a-SiO$_2$ with a surface OH coverage of 4.1 per nm², reaction O-H* + Ru(tmm)(CO)3 → O-Ru(CO)3(tmm·H)* (Ru(tmm)(CO)3 = tricarbonyl(trimethylenemethane)ruthenium) at a full inhibitor layer of butyltrihydroxysilane (bound by Si(nBu)(OH)3 + H* → SiC4H11O2* + H2O; 2.8 per nm²), less one molecule per cell,, surface cell area 1.45 nm² by r2SCAN+rVV10 (remark: not checked against measurements; one patch of a glass that a learned potential made; the slab has a lower form) → transition-state level, with the zero of energy at the separated reactants 0.33 eV, E$_{TS}$ − E$_{IS}$, with the adsorbed state as initial state (IS) 0.99 eV, ΔE$_{TS}$ = E$_{TS}$(with inhibitor) − E$_{TS}$(without inhibitor), best site on each surface 0.16 eV, E(adsorbed products) − E(separated reactants) -0.68 eV
the reaction Ni(CH3C(O)CHC(CH2)O)* → Ni* + CH3C(O)CHC(CH2)O* on Ni/Si-terminated NiSi(111) by RPBE//rev-vdW-DF2 (remark: this method puts whole depositions too far uphill) → ΔE$_r$ (each adsorbed species calculated separately) -0.28 eV
m-zirconia, N substitutional on O neighboring a missing O atom, charge 0, spin 1/2, on the O site with 4 Zr at a mean 2.21 Å and the O site with 3 Zr at a mean 2.09 Å, about C1 symmetry, nucleus: O with 4 Zr at 2.17 to 2.29 Å, 6.12 Å from the atom with the most spin by DD-PBE0 on HSE06 geometries → isotropic part of the ¹⁷O hyperfine tensor -9.04 MHz, A$_{dip}$(¹⁷O) (A∥ = A$_{iso}$ + 2A_dip) -1.00 MHz, ¹⁷O nuclear quadrupole coupling e²Qq/h -0.89 MHz, Voronoi spin population of the atom 0.008 electrons
amorphous multicomponent oxide with In, Ga and Zn cations in a mole ratio of 3:1:1, nearest metal to an H on metal at interstitial H (charge -1) by r2SCAN ΔSCF (remark: not checked against measurements; a learned potential made the glass; without the cell's charged background, about 0.2 eV higher per unit of positive charge; most sites include a lasting rearrangement of the glass; most sites probably have a lower form) → avg. ΔBE(In 3d) (10 In sites, vs. mean In BE of the defect-free film) -0.14 eV, lowest In 3d binding energy shift among 10 In sites with respect to the In average in the defect-free film -0.45 eV, In 3d BE shift vs. the defect-free film's In mean (highest of 10 sites occupied by In) 0.13 eV, ΔE$_B$(In 3d) averaged over the 3 sites with a first coordination shell of 4 O and 1 H, measured from the mean In value in the film without defects 0.00 eV, ΔE$_B$(In 3d) averaged over the 7 sites with a first coordination shell of 5 O and 1 H, measured from the mean In value in the film without defects -0.21 eV
aqueous cleavage of the Si-Ge bond of Si(OSiH3)2(GeH3)-GeH3 (a cluster model of SiGe under its native oxide) by HF, 3 added explicit waters, c(etchant) = 1 mol/L, along the associative path by r2SCAN-D4/SMD//B3LYP-D4 (remark: this method missed its lab check; the change with temperature is unreliable; ωB97M-V's barriers for Ge and SiGe are far above those from measured etch rates) → log10(k$_{Eyring}$/s⁻¹) per bond at 80 °C with 1 mol/L etchant 2.4
In$_2$O$_3$ in the amorphous state, O atom (neighbours In at 2.04 Å (which has 5 O), In at 2.07 Å (5 O), In at 2.16 Å (5 O); 2.89 Å from the defect) at an O vacancy (charge 0; the missing O was bonded to 4 In; nearest metals In at 1.6 Å, In at 2.1 Å, In at 2.1 Å and In at 2.7 Å), 1 eV broadening applied, energy calibrant: measured ZnO peak by LAK with a full core hole on r2SCAN geometries (remark: such values missed their lab check; a learned potential made the glass; it may ionize in a larger cell) → E$_{onset}$ (O K-edge, σ = 0.25 Mb) 530.98 eV, spectral centroid E$_c$ of the oxygen K-edge absorption in the range 528 to 548 eV 538.24 eV, photon energy of the 1st of 3 absorption maxima at the oxygen K edge 532.8 eV, O K-edge absorption peak energy (2nd of 3 peaks) 537.2 eV, O K-edge XANES peak position (peak 3 of 3) 544.1 eV
cubic Y2O3 (Ia-3), N on O's site, charge +3, spin 1, about C1 symmetry, nucleus: Y with 5 O at 2.15 to 2.30 Å and 1 N at 2.72 Å, 2.72 Å from the atom with the most spin by DD-PBE0 on HSE06 geometries (remark: this charge is never the stable one) → Voronoi spin population of the atom 0.010 electrons
chd adsorbed on Al-terminated γ-TiAl(110), chd: 1,3-cyclohexadiene by detailed balance with unit sticking on rev-vdW-DF2 (remark: this method missed its lab check on binding energies) → log10(k$_d$/s⁻¹) for desorption at 200 °C 9.7, log10(k$_d$/s⁻¹) for desorption at 300 °C 10.7, log10(k$_d$/s⁻¹) for desorption at 400 °C 11.4
dissociation of gaseous YI into Y and I atoms by PBE0-D3(BJ)//ωB97X-D3(BJ) (remark: not checked against measurements; includes a large, rough spin-orbit shift; an atom's spin-orbit lowering may be too small) → bond dissociation energy D_0 3.60 eV
Ruddlesden-Popper Sr4Ti3O10 with 1 Hf for Ti in 2 formula units, stress-free, space group C2/m, the ideal Ruddlesden-Popper cell's axes a ≤ b by r2SCAN+rVV10 (remark: not checked against measurements) → a-axis length 3.911 Å, cell length b 3.911 Å, unit cell parameter c 28.376 Å, formula-unit volume 217.07 Å^3, avg. ∠M–X–M (X = anion linking MX₆ octahedra) 173.3 °
Mn/1H-MoTe$_2$ monolayer with one upper-face Te monovacancy (one Mn atom, no substrate) by r2SCAN+rVV10 (remark: this method missed its lab check; the path didn't fully converge) → E$_{TS}$ − E$_{free}$ atom for penetration through the sheet -2.04 eV, E$_{TS}$ for penetration vs. bulk Mn 1.41 eV, energy at the top of the pass-through path measured from the adatom state on the pristine monolayer -1.19 eV
second transition state in the aqueous cleavage of the Si-O bond of Si(OSiH3)(CH3)2-OSiH3 (a cluster model of a low-k organosilicate) by acid hydrolysis with H3O⁺, 3 further explicit waters, etchant at 1 mol/L, associative path; at this point: Si-O breaks by B3LYP-D4/C-PCM → Si–O distance to the leaving group 2.322 Å, abs(ν$_{imag}$) 62 1/cm